Simulation summary

wurtzite GaN [P63mc], vacancy of Ga, charge -1, spin 1, about Cs symmetry, nucleus: Ga with 4 N at 1.87 to 2.01 Å, 4.68 Å from the atom with the most spin by DD-PBE0 on HSE06 geometries → CQ(⁶⁹Ga) -27.0 MHz, spin-up minus spin-down electron count in the atom's Voronoi cell 0.001 electrons